LaPd₂Sb₂(100) (P4/nmm), film thickness 9.4 Å by DFT (PBE) => mean nearest-neighbor separation 2.751 angstrom, film thickness (nucleus to nucleus) 7.699 angstrom, shortest interatomic distance 2.607 angstrom
Ta₂O₅(010) (Pmmn), film thickness 13.0 Å by DFT (PBEsol) => mean nearest-neighbor separation 1.928 angstrom, film thickness (nucleus to nucleus) 11.00 angstrom, shortest interatomic distance 1.880 angstrom